trigonal GaAlN2 in P3m1, (10-10)-plane biaxial strain: -2.4%; PET-MAD-S 1.6 (machine-learned potential); energy relative to the unstrained structure: 16.05 meV per atom; mean in-plane stress σ_∥ (positive = tensile): -10.11 GPa
ice VIII (dihydrogen monoxide), (001)-plane biaxial strain: +0.5%; revPBE+D3; energy relative to the unstrained structure: 0.069 meV per atom; mean in-plane stress σ_∥ (positive = tensile): 0.379 GPa
tetragonal BaLiAgGeSe4 in I-4, [001] axis strained by +3%, remaining dimensions unchanged; WC; energy relative to the unstrained structure: 2.930 meV per atom; tension-positive uniaxial stress: 1.166 GPa
monoclinic MgZnO2 in Cm, (010)-plane biaxial strain: +1%; SevenNet-0 (machine-learned potential); energy relative to the unstrained structure: 1.348 meV per atom; mean in-plane stress σ_∥ (positive = tensile): 1.766 GPa
trigonal InGaAlP3 in P3m1, (0001)-plane biaxial strain: -3%; PET-OMat-S (machine-learned potential); energy relative to the unstrained structure: 20.88 meV per atom; mean in-plane stress σ_∥ (positive = tensile): -5.130 GPa
monoclinic Al6PAs5 in Pm, (001)-plane biaxial strain: -3%; PET-OMat-S (machine-learned potential); energy relative to the unstrained structure: 21.00 meV per atom; mean in-plane stress σ_∥ (positive = tensile): -5.128 GPa
monoclinic Ta3NbO10 in Pm, +0.5% uniaxial strain parallel to [010]; MACE-MPA-0 (machine-learned potential) (remark: doubtful); energy relative to the unstrained structure: 0.681 meV per atom; tension-positive uniaxial stress: 3.037 GPa
cubic Cu4OS in P-43m, +1% uniaxial strain parallel to [111]; PBEsol; energy relative to the unstrained structure: 0.000 meV per atom; tension-positive uniaxial stress: -0.044 GPa
diantimony tritelluride (Sb2Te3), atomically thin sheet, in-plane ε_xx = ε_yy = -0.5%; PBE+D3(BJ); energy relative to the unstrained structure: 0.542 meV per atom; mean in-plane stress (σ_xx + σ_yy)/2 (negative in compression): -0.408 N/m
tetragonal TaNb2WRu2 in P4mm, (110)-plane biaxial strain: +0.75%; SevenNet-l3i5 (machine-learned potential); energy relative to the unstrained structure: 1.353 meV per atom; mean in-plane stress σ_∥ (positive = tensile): 1.706 GPa
hexagonal close-packed aluminium, [1-100]–[11-20] shear strain: +4.5%; EAM (force field); energy relative to the unstrained structure: 3.341 meV per atom; shear stress τ: 1.436 GPa
orthorhombic Zr4CN3 in Cmmm, -2% uniaxial strain parallel to [001]; PET-OMAD-S (machine-learned potential); energy relative to the unstrained structure: 5.133 meV per atom; tension-positive uniaxial stress: -6.831 GPa
orthorhombic hafnium zirconate (HfZrO4) in Pmmn, (001)-plane biaxial strain: +1.6%; MACE-MPA-0 (machine-learned potential); energy relative to the unstrained structure: 9.646 meV per atom; mean in-plane stress σ_∥ (positive = tensile): 8.200 GPa
monoclinic In3GaN4 in Cm, +2.4% (100) biaxial strain, out-of-plane dimension fixed; PBEsol (remark: doubtful); energy relative to the unstrained structure: 16.06 meV per atom
Cd3SeTe2 in C2, +3% biaxial strain in the (001) plane; PET-OMAD-S (machine-learned potential); energy relative to the unstrained structure: 8.339 meV per atom; mean in-plane stress σ_∥ (positive = tensile): 1.502 GPa
triclinic InGa3Al2P2As4 in P1, -1% uniaxial strain parallel to [100]; GFN1-xTB (tight binding); energy relative to the unstrained structure: 0.601 meV per atom; tension-positive uniaxial stress: -0.827 GPa
tetragonal BaSr2Ti3O9 in P4/mmm, (001)-plane biaxial strain: -1.6%; PBEsol; energy relative to the unstrained structure: 7.981 meV per atom; mean in-plane stress σ_∥ (positive = tensile): -6.672 GPa
tetragonal Sr2MnCoO6 in P4/mmm, (100)-plane biaxial strain: -1.6%; MACE-MPA-0 (machine-learned potential); energy relative to the unstrained structure: 3.187 meV per atom; mean in-plane stress σ_∥ (positive = tensile): -2.814 GPa
rhombohedral indium(II) selenide (InSe) in R3m, (0001)-plane biaxial strain: +1.5%; CHGNet 0.3.0+D3(BJ) (machine-learned potential); energy relative to the unstrained structure: 1.535 meV per atom; mean in-plane stress σ_∥ (positive = tensile): 0.474 GPa
trigonal lanthanum lutetium oxide (LaLuO3) in P3m1, (0001)-plane biaxial strain: -1.6%; SevenNet-0 (machine-learned potential); energy relative to the unstrained structure: 6.279 meV per atom; mean in-plane stress σ_∥ (positive = tensile): -4.358 GPa
monoclinic Pb3S2Se in C2/m, [001]–[010] shear strain: +1.5%; PET-OMat-S (machine-learned potential); energy relative to the unstrained structure: 0.280 meV per atom; shear stress τ: 0.217 GPa
Nb2SnMoS8, atomically thin sheet, uniaxially strained by +3.2% along a shortest lattice vector; PET-OMat-S (machine-learned potential); energy relative to the unstrained structure: 5.433 meV per atom; uniaxial stress as force per unit width (positive for tension): 1.608 N/m
NbSeI2, atomically thin sheet, in-plane ε_xx = ε_yy = -1.2%; PBEsol; energy relative to the unstrained structure: 2.885 meV per atom; mean in-plane stress (σ_xx + σ_yy)/2 (negative in compression): -0.752 N/m
monoclinic Sn2Ge3Si3 in Pm, (001)-plane biaxial strain: +2.4%; r²SCAN; energy relative to the unstrained structure: 12.97 meV per atom; mean in-plane stress σ_∥ (positive = tensile): 3.359 GPa